{"formula": "Zr2As", "sg": "No. 139", "case": "pressure: 8 GPa", "xc": "HSE06 hybrid DFT", "lowest optical phonon at the zone centre (negative if imaginary) [cm⁻¹]": 102.5}
{"formula": "Cu3KO2", "sg": "No. 164", "xc": "r2SCAN meta-GGA", "lowest optical phonon at the zone centre (negative if imaginary) [cm⁻¹]": 49.46}
{"formula": "B2 RuTi", "case": "-3% [111] uniaxial strain", "xc": "SevenNet-l3i5 (machine-learned potential)", "lowest optical phonon at the zone centre (negative if imaginary) [cm⁻¹]": 139.6}
{"formula": "ScLu3Se3O4", "sg": "No. 38", "case": "using the Lu3ScS3O4 cell parameters", "xc": "r2SCAN meta-GGA", "lowest optical phonon at the zone centre (negative if imaginary) [cm⁻¹]": 56.62}